r2SCAN meta-GGA predicts that Ba7CuRu16O48 (space group Cm) has a largest atomic moment of 1.37 μB and a magnetisation of 0.01 T.
r2SCAN meta-GGA predicts that K24Ag7MgF48 (space group P-1) (remark: the magnetic order is undecided) has a largest atomic moment of 0.93 μB, a magnetisation of 0.12 T, a size of the spin polarisation at Fermi level of 100 % and a lead of parallel spins over the best other order of 0.0 meV per magnetic atom.
r2SCAN meta-GGA gives Ni2O(PO4) (space group I41/amd) (remark: the magnetic order is undecided) a largest atomic moment of 1.40 μB, a magnetisation of 0.00 T, a size of the spin polarisation at Fermi level of 0.00 % and a lead of parallel spins over the best other order of -6 meV per magnetic atom.
HSE06 hybrid DFT gives perovskite MnVO3 (space group Pnma) a largest atomic moment of 4.16 μB, a magnetisation of 0.00 T and a lead of parallel spins over the best other order of -20 meV per magnetic atom.
r²SCAN+rVV10 predicts that Ti2Zn2In (space group P4/m) has a largest atomic moment of 0.51 μB, a magnetisation of 0.00 T, a size of the spin polarisation at Fermi level of 0.00 % and a lead of parallel spins over the best other order of -8 meV per magnetic atom.
r2SCAN meta-GGA gives VTe7S8O32 (space group P1) (remark: the magnetic order is undecided) a largest atomic moment of 0.74 μB, a magnetisation of 0.02 T and a lead of parallel spins over the best other order of 0.0 meV per magnetic atom.
r2SCAN meta-GGA gives MnZr15O32 (space group P1) (remark: the magnetic order is undecided) a largest atomic moment of 2.56 μB, a magnetisation of 0.07 T and a lead of parallel spins over the best other order of 0.0 meV per magnetic atom.
HSE06+D3 gives Cs3Hg2MnCl9 (space group R-3m) a largest atomic moment of 4.49 μB, a magnetisation of 0.00 T and a lead of parallel spins over the best other order of -1 meV per magnetic atom.
r²SCAN+U predicts that W3O8 (space group Pbam) has a largest atomic moment of 0.60 μB, a magnetisation of 0.00 T, a size of the spin polarisation at Fermi level of 0.00 % and a lead of parallel spins over the best other order of -52 meV per magnetic atom.
r2SCAN meta-GGA gives LaThCo4 (space group R3m) a largest atomic moment of 1.56 μB, a magnetisation of 0.00 T and a size of the spin polarisation at Fermi level of 0.00 %.
r2SCAN meta-GGA gives tau-boride Ni21Sn2B6 a largest atomic moment of 0.63 μB, a magnetisation of 0.06 T, a size of the spin polarisation at Fermi level of 15 % and a lead of parallel spins over the best other order of 24 meV per magnetic atom.
r2SCAN meta-GGA predicts that Zr2Co12Si7 (space group P-6) (remark: the magnetic order is undecided) has a largest atomic moment of 1.29 μB, a magnetisation of 0.00 T, a size of the spin polarisation at Fermi level of 0.00 % and a lead of parallel spins over the best other order of -3 meV per magnetic atom.
r²SCAN+U predicts that GaVO3 (space group P63/mmc) (remark: the magnetic order is undecided) has a largest atomic moment of 1.62 μB, a magnetisation of 0.45 T and a lead of parallel spins over the best other order of 0.0 meV per magnetic atom.
r2SCAN meta-GGA gives CoGaAl (space group Pmmm) (remark: the magnetic order is undecided) a largest atomic moment of 0.09 μB, a magnetisation of 0.03 T, a size of the spin polarisation at Fermi level of 3 % and a lead of parallel spins over the best other order of 0.0 meV per magnetic atom.
r²SCAN+rVV10 predicts that GdBiSe3 (space group R3m) has a largest atomic moment of 6.98 μB, a magnetisation of 0.00 T and a lead of parallel spins over the best other order of -1 meV per magnetic atom.
r2SCAN meta-GGA gives ScCo2 (space group Fd-3m) a largest atomic moment of 1.53 μB, a magnetisation of 0.60 T, a size of the spin polarisation at Fermi level of 61 % and a lead of parallel spins over the best other order of 72 meV per magnetic atom.
r²SCAN+U gives MgNi8Co3(PO4)8 (space group P1) (remark: the magnetic order is undecided) a largest atomic moment of 2.61 μB, a magnetisation of 0.06 T and a lead of parallel spins over the best other order of -5 meV per magnetic atom.
r²SCAN+rVV10 predicts that Ba3Hg2O (space group Cmcm) has a largest atomic moment of 0.13 μB, a magnetisation of 0.00 T, a size of the spin polarisation at Fermi level of 0.00 % and a lead of parallel spins over the best other order of -9 meV per magnetic atom.
r²SCANh gives MnIn17Al18P36 (space group Pm) (remark: the magnetic order is undecided) a largest atomic moment of 4.03 μB and a magnetisation of 0.03 T.
r2SCAN meta-GGA predicts that Sc6Cu2Ga (space group Immm) (remark: the magnetic order is undecided) has a largest atomic moment of 0.06 μB, a magnetisation of 0.02 T and a size of the spin polarisation at Fermi level of 7 %.
DFT (PBEsol) predicts that ZrMnGe (space group P-62m) has a largest atomic moment of 2.52 μB, a magnetisation of 0.56 T, a size of the spin polarisation at Fermi level of 30 % and a lead of parallel spins over the best other order of 6 meV per magnetic atom.
r²SCAN+U predicts that Y7BiMn8Te8O48 (space group P-1) (remark: the magnetic order is undecided) has a largest atomic moment of 3.36 μB, a magnetisation of 0.00 T and a lead of parallel spins over the best other order of 0.0 meV per magnetic atom.
r²SCAN0 predicts that Ag8Bi7MoF32 (space group C2/m) (remark: the magnetic order is undecided) has a largest atomic moment of 1.77 μB and a magnetisation of 0.05 T.
r2SCAN meta-GGA predicts that melilite-type Gd2Be2GeO7 has a largest atomic moment of 6.87 μB, a magnetisation of 0.00 T and a lead of parallel spins over the best other order of -1 meV per magnetic atom.